Computed values

diffusion of the interstitial B along the (103)[010] symmetric tilt grain boundary in C11b WSi2 by RPBE (remark: not checked against measurements) → segregation energy from the same defect in bulk WSi2 (negative if bound) -1.63 eV